Calculated properties

the gas-phase protolysis Al(CH3)(OH)2 + H2O → Al(OH)3 + CH4 was studied in transition-state theory with Eckart tunneling on PBE0-D3(BJ)//ωB97X-D3(BJ) (remark: the same calculation in ωB97M-V missed its lab check on rates), where its log₁₀ of the rate coefficient in cm³ molecule⁻¹ s⁻¹ at 100 °C in the high-pressure limit equals -12.7, its log₁₀ of the rate coefficient in cm³ molecule⁻¹ s⁻¹ at 200 °C in the high-pressure limit equals -12.8, its log₁₀ of the rate coefficient in cm³ molecule⁻¹ s⁻¹ at 300 °C in the high-pressure limit equals -12.9 and its log₁₀ of the rate coefficient in cm³ molecule⁻¹ s⁻¹ at 400 °C in the high-pressure limit equals -12.9.
B_Ga at an a-type edge threading dislocation in gallium nitride (P63mc, hexagonal) (Burgers vector 1/3⟨11-20⟩, line along [0001], glide plane (1-100), core structure: 8 ring, one defect per 10.4 Å of line) was studied in r2SCAN, where its distance between B and its closest neighboring atom at the core, charge 0 equals 1.41 angstrom, its net atomic charge of B at the dislocation core from Löwdin population analysis, charge state 0 equals 0.36 e, its lowest-energy site to core center distance (q = 0) equals 1.1 angstrom and its Voronoi excess volume, before segregation, of its most favourable core site at charge 0 equals 6.8 %.
C incorporated on the O sublattice complexed with Ti incorporated on the Hf sublattice (CO–TiHf) in baddeleyite-type hafnia (charge +1, spin 1/2, on the O site with 3 Hf at a mean 2.08 Å, about C1 symmetry, nucleus: O with 3 Hf at 2.03 to 2.13 Å, 2.82 Å from the atom with the most spin) was studied in r²SCAN on HSE06 geometries (remark: this charge is never the stable one), where its quadrupolar coupling constant χ of oxygen-17 equals 0.72 MHz and its spin density integrated over the atom's Voronoi cell equals 0.035 electrons.
An O atom (bonded to 1 In and 2 Ga; 3.41 Å from the defect) at interstitial H (charge -1; as a hydroxyl; nearest metals Ga at 2.4 Å, In at 2.5 Å, Ga at 2.7 Å, Zn at 2.7 Å and In at 2.7 Å) in In-Ga-Zn oxide (amorphous, 2:1:1 metal atomic ratio) was studied in HSE06 on r²SCAN geometries (remark: such values missed their lab check; a learned potential made the glass; metals trap two of the electrons, and in HSE06 such forms are almost never as stable as charge +1; includes a lasting rearrangement of the glass), where its ¹⁷O quadrupole coupling C_Q (eQV_zz/h) equals -4.14 MHz.
Within detailed balance with unit sticking on optB88-vdW//rev-vdW-DF2, Rh(EtCp)(chd) adsorbed on Rh(100) (chd: 1,3-cyclohexadiene) (remark: the same calculation in rev-vdW-DF2 missed its lab check on binding energies) is found to have a log10(k_d/s⁻¹) for desorption at 200 °C of -2.4, a log10(k_d/s⁻¹) for desorption at 300 °C of 1.0 and a log10(k_d/s⁻¹) for desorption at 400 °C of 3.4.
interstitial H near the interface of amorphous HfO2 on monolayer WS2 (0.4 Å into the monolayer WS2 from interface 1, bonded to 1 O at charge +1, bonded to 1 Hf at charge -1) was studied in HSE06+D3(BJ) (remark: one site in one model; one charge is only metastable; this method missed its lab check; includes rebonding), where its Franck–Condon level for the 0 → +1 charge change, measured up from the VBM of monolayer WS2 equals 0.78 eV, its Franck-Condon relaxation energy in charge state +1 after the vertical transition from 0 equals 3.18 eV and its ΔQ (+1/0) equals 5.3 amu^½ Å.
Within r²SCAN+rVV10, the etch step Cl(g) → Cl (on its neighbour Si), with none of the surface's bonds parted (the first reaction of Cl• near the Si-Si back bond of (*Ge)(*GeCl)(*Si)SiCl) on Cl-terminated Si0.5Ge0.5(100)-(2×1) surface with one Cl per dimer atom (1.22 nm² supercell) (remark: not checked against measurements; its electronic state is in doubt; one random arrangement of the alloy; without the halogen atom's spin-orbit coupling) is found to have an energy of reaction, separated reactants to product of -1.50 eV.
indium nitride (P63mc, hexagonal) (wurtzite, (0001)[1-100] shear, all other stress components relaxed) was studied in r2SCAN, where its shear stress based on instantaneous area at a shear strain γ of 36.8% equals 10.4 GPa and its shear stress based on instantaneous area at a shear strain γ of 38.5% equals 9.84 GPa.
a near-interface O vacancy with N incorporated in an amorphous Al2O3/bixbyite In2O3(001) stack (a-Al2O3 side of interface 1, d = 1.2 Å) was studied in HISS (remark: one site in one model; includes a wider rearrangement of the stack; the same calculation in HSE06 missed its lab check), where its ε(+4/+2) − E_VBM of bixbyite In2O3 equals 2.45 eV.
the reaction Ru(tmm)(CO)3(g) + HCHO(g) → Ru(s) + CH3CCH(g) + 1/2 C2H2(g) + 4 CO(g) + 3/2 H2(g) (tmm: trimethylenemethane) was studied in optB88-vdW//rev-vdW-DF2 (remark: this method missed its lab check, putting depositions too far uphill), where its electronic energy of reaction equals 5.31 eV, its Δ_rG at 200 °C, p_i = 1 bar for every gas equals 1.26 eV, its Δ_rG at 300 °C, p_i = 1 bar for every gas equals 0.52 eV and its Δ_rG at 400 °C, p_i = 1 bar for every gas equals -0.21 eV.
Within r2SCAN, Rh at the Σ17 (530)[001] symmetric tilt grain boundary in bcc Mo (one solute atom per 0.87 nm²) (remark: only its sign was checked against measurements) is found to have a Rice-Wang change in work of separation per solute atom, solute at its most stable site on either fracture surface (negative if embrittling) of -0.12 eV and a ΔW_sep per unit area with the solute on its preferred fracture surface, at the most stable site of -0.02 J/m^2.
Within r²SCAN+rVV10, the etch step (*Si)2SiBr2 + Br2(g) → (*Si)SiBr3 + *SiBr (Br2 breaking the Si-Si back bond; once the site has reacted with 1 Br2) on Si(100)-(2×1) slab fully Br-capped at the dimers, one Br per dimer atom (1.18 nm² supercell) (remark: includes the strain of a crowded layer; one ligand starts as a bridge to another atom; other bonds change too; the saddle covers only a later part of the step) is found to have a zero-point vibrational energy correction to the barrier from the adsorbed state of -0.02 eV and a zero-point contribution to the energy of the transition state above the separated reactants of 0.00 eV.